According to binary-encounter-Bethe (BEB) theory on G0W0 levels//ωB97X-D3(BJ), gaseous Al(OH) (name: hydroxoaluminium) (remark: not checked against measurements) has a total electron-impact ionization cross section at 70 eV of 5.55 Å², a total electron-impact ionization cross section at 100 eV of 5.23 Å², a total electron-impact ionization cross section at 200 eV of 4.01 Å², a total electron-impact ionization cross section at 500 eV of 2.31 Å² and a total electron-impact ionization cross section at 1000 eV of 1.39 Å².
At the binary-encounter-Bethe (BEB) theory on G0W0 levels//ωB97X-D3(BJ) level, gaseous SiI(OMe)2 (name: iododimethoxosilicon) (remark: not checked against measurements) shows a total electron-impact ionization cross section at 70 eV of 17.8 Å², a total electron-impact ionization cross section at 100 eV of 17.1 Å², a total electron-impact ionization cross section at 200 eV of 13.4 Å², a total electron-impact ionization cross section at 500 eV of 7.78 Å² and a total electron-impact ionization cross section at 1000 eV of 4.70 Å².
According to binary-encounter-Bethe (BEB) theory on G0W0 levels//ωB97X-D3(BJ), gaseous InH2(NH2) (name: amidodihydridoindium) (remark: not checked against measurements) has a total electron-impact ionization cross section at 70 eV of 8.21 Å², a total electron-impact ionization cross section at 100 eV of 8.04 Å², a total electron-impact ionization cross section at 200 eV of 6.57 Å², a total electron-impact ionization cross section at 500 eV of 4.03 Å² and a total electron-impact ionization cross section at 1000 eV of 2.50 Å².
According to binary-encounter-Bethe (BEB) theory on G0W0 levels//ωB97X-D3(BJ), gaseous In(OH) (name: hydroxoindium) (remark: not checked against measurements) has a total electron-impact ionization cross section at 70 eV of 6.72 Å², a total electron-impact ionization cross section at 100 eV of 6.71 Å², a total electron-impact ionization cross section at 200 eV of 5.68 Å², a total electron-impact ionization cross section at 500 eV of 3.58 Å² and a total electron-impact ionization cross section at 1000 eV of 2.25 Å².
At the binary-encounter-Bethe (BEB) theory on G0W0 levels//ωB97X-D3(BJ) level, gaseous P(tBu) (name: (tert-butyl)phosphorus) (remark: not checked against measurements) shows a total electron-impact ionization cross section at 70 eV of 15.7 Å², a total electron-impact ionization cross section at 100 eV of 14.9 Å², a total electron-impact ionization cross section at 200 eV of 11.5 Å², a total electron-impact ionization cross section at 500 eV of 6.56 Å² and a total electron-impact ionization cross section at 1000 eV of 3.93 Å².
According to binary-encounter-Bethe (BEB) theory on G0W0 levels//ωB97X-D3(BJ), gaseous TiF2(OH) (name: difluoro(hydroxo)titanium) (remark: not checked against measurements) has a total electron-impact ionization cross section at 70 eV of 7.52 Å², a total electron-impact ionization cross section at 100 eV of 7.91 Å², a total electron-impact ionization cross section at 200 eV of 7.09 Å², a total electron-impact ionization cross section at 500 eV of 4.61 Å² and a total electron-impact ionization cross section at 1000 eV of 2.91 Å².
At the binary-encounter-Bethe (BEB) theory on G0W0 levels//ωB97X-D3(BJ) level, gaseous WO2(NEt2)2 (name: bis(diethylamido)dioxotungsten) (remark: not checked against measurements) shows a total electron-impact ionization cross section at 70 eV of 35.8 Å², a total electron-impact ionization cross section at 100 eV of 35.2 Å², a total electron-impact ionization cross section at 200 eV of 28.3 Å², a total electron-impact ionization cross section at 500 eV of 16.8 Å² and a total electron-impact ionization cross section at 1000 eV of 10.2 Å².
According to binary-encounter-Bethe (BEB) theory on G0W0 levels//ωB97X-D3(BJ), gaseous TeI (name: tellurium monoiodide) (remark: not checked against measurements) has a total electron-impact ionization cross section at 70 eV of 11.1 Å², a total electron-impact ionization cross section at 100 eV of 9.93 Å², a total electron-impact ionization cross section at 200 eV of 7.01 Å², a total electron-impact ionization cross section at 500 eV of 3.76 Å² and a total electron-impact ionization cross section at 1000 eV of 2.20 Å².
According to binary-encounter-Bethe (BEB) theory on G0W0 levels//ωB97X-D3(BJ), gaseous WHF2 (name: difluorohydridotungsten) (remark: not checked against measurements; a ground state's spin is unsure) has a total electron-impact ionization cross section at 70 eV of 7.97 Å², a total electron-impact ionization cross section at 100 eV of 8.06 Å², a total electron-impact ionization cross section at 200 eV of 6.86 Å², a total electron-impact ionization cross section at 500 eV of 4.30 Å² and a total electron-impact ionization cross section at 1000 eV of 2.68 Å².
According to binary-encounter-Bethe (BEB) theory on G0W0 levels//ωB97X-D3(BJ), gaseous IrMeCl2 (name: dichloro(methyl)iridium) (remark: not checked against measurements) has a total electron-impact ionization cross section at 70 eV of 16.6 Å², a total electron-impact ionization cross section at 100 eV of 16.0 Å², a total electron-impact ionization cross section at 200 eV of 12.5 Å², a total electron-impact ionization cross section at 500 eV of 7.29 Å² and a total electron-impact ionization cross section at 1000 eV of 4.40 Å².
According to binary-encounter-Bethe (BEB) theory on G0W0 levels//ωB97X-D3(BJ), gaseous MgH(NHMe) (name: hydrido(methylamido)magnesium) (remark: not checked against measurements) has a total electron-impact ionization cross section at 70 eV of 9.51 Å², a total electron-impact ionization cross section at 100 eV of 8.97 Å², a total electron-impact ionization cross section at 200 eV of 6.84 Å², a total electron-impact ionization cross section at 500 eV of 3.89 Å² and a total electron-impact ionization cross section at 1000 eV of 2.33 Å².